Calculated properties

| Compound | Space group | System | Theory | Calculated band gap [eV] |
|---|---|---|---|---|
| C6Br4O6Ru2 | C2/m | pressure: 2 GPa | r²SCAN-L | 2.3 |